Calculated properties

Crystal	System	Method	Remark	Result
a-Si$_{3}$N$_{4}$ with 4.3 NH$_{2}$/nm² and 4.3 NH/nm²	etch step (*N)2SiF2 + HF(g) → (*N)SiF3 + *NH (HF breaking the Si-N back bond; once the site has reacted with 1 HF), cleavage of the 1.72 Å bond of the Si initially coordinated by F at 1.59 and 1.60 Å and N at 1.72 and 1.73 Å, cell area 1.16 nm²	HSE06-D3(BJ)//r2SCAN+rVV10	r2SCAN+rVV10 missed its lab check on barriers; its edge-sharing tetrahedra may be unusually reactive; one patch of a glass that a learned potential made; one site of one small amorphous model; the surface is metastable, as it has a lower form	activation barrier (from the adsorbed state) 1.44 eV; transition-state energy (relative to the separated reactants) 0.68 eV; reverse barrier 1.64 eV
a-SiO$_{2}$ with F at an areal density of 4.1 × 10¹⁴ cm⁻²	etch step (*O)2SiF2 + CH3F(g) → (*O)SiF3 + *OCH3 (CH3F breaking the Si-O back bond; once the site has reacted with 1 HF), cleavage of the 1.60 Å bond of the Si initially coordinated by F at 1.56 and 1.57 Å and O at 1.60 and 1.60 Å, cell area 1.45 nm²	rev-vdW-DF2//r2SCAN+rVV10	r2SCAN+rVV10 missed its lab check on barriers; one patch of a glass that a learned potential made; one site of one small amorphous model; the surface is metastable, as it has a lower form	activation barrier (from the adsorbed state) 2.27 eV; transition-state energy (relative to the separated reactants) 1.98 eV; reverse barrier 2.40 eV; overall barrier (largest rise from any state to a later one) 2.27 eV
SH/H-terminated Ge(100)-(2×1), one SH and one H per dimer, with the SH groups all on one side of the row	etch step (*Ge)2(*GeH)Ge(SH) + H2O(g) + H2O(g) → (*Ge)2(*GeH)Ge(OH) + H2O(g) + H2S(g) (H2O replacing SH, with a second H2O as the proton's relay), initial geometry of the site Ge: Ge–S 2.26 Å, Ge–Ge 2.45, 2.46 and 2.50 Å, 1.28 nm² in-plane cell	r2SCAN+rVV10	this method missed its lab check on barriers	activation barrier (from the adsorbed state) 1.32 eV; transition-state energy (relative to the separated reactants) 0.25 eV; reverse barrier (from the adsorbed products) 0.07 eV; overall barrier (largest rise from any state to a later one, desorption included) 1.53 eV
x = 1.5 composition of a-SiOₓ modeled by Si$_{44}$O$_{66}$	reaction Si-O + NH3 → Si-NH2 + H-O of one molecule with one Si-O bond, 3 typical bonds, averaged	rev-vdW-DF2 on r2SCAN+rVV10 geometries	barely checked against measurements; the glass is a bond-switching model; probably about 0.2 eV too low, to judge by coupled cluster on molecules; at some sites it includes the molecule's move from another atom, where it may react more easily	activation barrier (from the molecule's lowest state beside the bond) 2.18 eV